CCSD(T)//ωB97X-D3(BJ) predicts that the gas-phase dissociative electron attachment e⁻ + HNMe2 → NHMe⁻ + CH3 (parent molecule: dimethylamine) (remark: not checked against measurements) has a thermodynamic energy threshold E_thr at 0 K of 2.97 eV. r2SCAN-D4//ωB97X-D3(BJ) gives the gas-phase ion-pair formation e⁻ + ZnEtI → ZnEt⁺ + I⁻ + e⁻ (remark: not checked against measurements) a thermodynamic energy threshold E_thr at 0 K of 7.50 eV. B2GP-PLYP-D3(BJ)//ωB97X-D3(BJ) predicts that the electron-induced dipolar dissociation of gaseous Co(PF3)3 into Co(PF3)2⁺ and PF3⁻ (remark: not checked against measurements; spin-contaminated) has a thermodynamic energy threshold E_thr at 0 K of 9.04 eV. PBE0-D3(BJ)//ωB97X-D3(BJ) predicts that the gas-phase dissociative electron attachment e⁻ + FeCp(CO)2 → Fe(CO)2⁻ + Cp (remark: not checked against measurements; the double hybrid and the other functionals disagree; a ground state's spin is unsure) has a thermodynamic energy threshold E_thr at 0 K of 2.80 eV. PBE0-D3(BJ)//ωB97X-D3(BJ) predicts that the gas-phase dipolar dissociation e⁻ + RuCl2(NH2) → RuCl2⁻ + NH2⁺ + e⁻ (remark: not checked against measurements) has a thermodynamic energy threshold E_thr at 0 K of 10.79 eV. ωB97M-V//ωB97X-D3(BJ) gives the gas-phase dissociative ionization e⁻ + Mo(iPrCp)2H2 → Mo(iPrCp)H2⁺ (rearranged) + iPrCp + 2 e⁻ (remark: not checked against measurements) a thermodynamic energy threshold E_thr at 0 K of 11.28 eV. B2GP-PLYP-D3(BJ)//ωB97X-D3(BJ) predicts that the electron-induced dipolar dissociation of gaseous Ga(SiH3)2 into Ga(SiH3)⁺ and SiH3⁻ (remark: not checked against measurements) has a thermodynamic energy threshold E_thr at 0 K of 7.55 eV. ωB97M-V//ωB97X-D3(BJ) predicts that the reaction HfClBr(g) + e⁻ → HfCl⁻(g) + Br(g) (remark: not checked against measurements; spin-contaminated) has a thermodynamic energy threshold E_thr at 0 K of 4.16 eV. CCSD(T)//ωB97X-D3(BJ) predicts that the appearance of F⁺ from gaseous InF3(C2H4) under electron impact (co-products: InF2(C2H4) + 2 e⁻) (remark: not checked against measurements) has a thermodynamic energy threshold E_thr at 0 K of 22.08 eV. PBE0-D3(BJ)//ωB97X-D3(BJ) gives the gas-phase dissociative electron attachment e⁻ + B(CH2tBu)Cl2 → BCl2 + CH2tBu⁻ (remark: not checked against measurements) a thermodynamic energy threshold E_thr at 0 K of 4.28 eV. B2GP-PLYP-D3(BJ)//ωB97X-D3(BJ) predicts that dissociative electron attachment to gas-phase SnH(vinyl) yielding C2H3⁻ and neutral SnH (remark: not checked against measurements) has a thermodynamic energy threshold E_thr at 0 K of 2.17 eV. PBE0-D3(BJ)//ωB97X-D3(BJ) predicts that the gas-phase dissociative ionization e⁻ + SnMe2Et → SnMeEt⁺ + CH3 + 2 e⁻ (remark: not checked against measurements) has a thermodynamic energy threshold E_thr at 0 K of 9.09 eV. ωB97M-V//ωB97X-D3(BJ) gives the gas-phase dissociative ionization e⁻ + TiCp(NH2) → Ti(NH2) + Cp⁺ + 2 e⁻ (remark: not checked against measurements; unsure, as CCSD(T) disagrees) a thermodynamic energy threshold E_thr at 0 K of 12.71 eV. ωB97M-V//ωB97X-D3(BJ) predicts that the gas-phase dissociative electron attachment e⁻ + GeMe3(dmae) → GeMe2(dmae) + CH3⁻ (dmae: 2-dimethylaminoethoxo) (remark: not checked against measurements) has a thermodynamic energy threshold E_thr at 0 K of 3.28 eV. B2GP-PLYP-D3(BJ)//ωB97X-D3(BJ) gives the gas-phase dissociative ionization e⁻ + Ni(OMe)2 → Ni(OMe) + OCH3⁺ (rearranged) + 2 e⁻ (remark: not checked against measurements; spin-contaminated; an electronic state is unsure) a thermodynamic energy threshold E_thr at 0 K of 11.18 eV. CCSD(T)//ωB97X-D3(BJ) gives gas-phase ion-pair production with cation rearrangement (e⁻ + (CF3)2CHOH → CF3CHCF3⁺ + OH⁻ + e⁻) (parent molecule: hexafluoroisopropanol) (remark: not checked against measurements) a thermodynamic energy threshold E_thr at 0 K of 11.70 eV. PBE0-D3(BJ)//ωB97X-D3(BJ) gives the gas-phase dissociative ionization e⁻ + SnH2Ph → SnHPh + H⁺ + 2 e⁻ (remark: not checked against measurements) a thermodynamic energy threshold E_thr at 0 K of 15.54 eV. PBE0-D3(BJ)//ωB97X-D3(BJ) gives the gas-phase dissociative ionization e⁻ + Hguan → CH3CHNHC(N(CH3)2)NCH(CH3)2 + CH3⁺ + 2 e⁻ (parent molecule: N,N'-diisopropyl-N'',N''-dimethylguanidine) a thermodynamic energy threshold E_thr at 0 K of 13.33 eV. B2GP-PLYP-D3(BJ)//ωB97X-D3(BJ) gives the gas-phase dissociative electron attachment e⁻ + MoO2Cl2(NMe3) → MoO2Cl(NMe3) + Cl⁻ (remark: not checked against measurements) a thermodynamic energy threshold E_thr at 0 K of 0.02 eV. r2SCAN-D4//ωB97X-D3(BJ) gives the gas-phase dissociative electron attachment e⁻ + AlCl2(NMe2) → AlCl2⁻ + NMe2 (remark: not checked against measurements) a thermodynamic energy threshold E_thr at 0 K of 1.60 eV. CCSD(T)//ωB97X-D3(BJ) gives electron-impact production of I⁺ from gaseous VI with neutral V and 2 free electrons in the final state (remark: not checked against measurements; includes a large, rough spin-orbit shift; a ground state's spin is unsure) a thermodynamic energy threshold E_thr at 0 K of 13.05 eV. CCSD(T)//ωB97X-D3(BJ) gives the dipolar dissociation (DD) channel e⁻ + BCl2(NCO) → Cl⁻ + [BCl(NCO)]⁺ + e⁻ (gas phase) (remark: not checked against measurements) a thermodynamic energy threshold E_thr at 0 K of 8.49 eV. B2GP-PLYP-D3(BJ)//ωB97X-D3(BJ) gives the appearance of Cl⁺ from gaseous SiCl2Br under electron impact (co-products: SiClBr + 2 e⁻) (remark: not checked against measurements) a thermodynamic energy threshold E_thr at 0 K of 15.74 eV. B2GP-PLYP-D3(BJ)//ωB97X-D3(BJ) gives the gas-phase dissociative electron attachment e⁻ + BMe(OH) → BMe + OH⁻ (remark: not checked against measurements) a thermodynamic energy threshold E_thr at 0 K of 3.50 eV.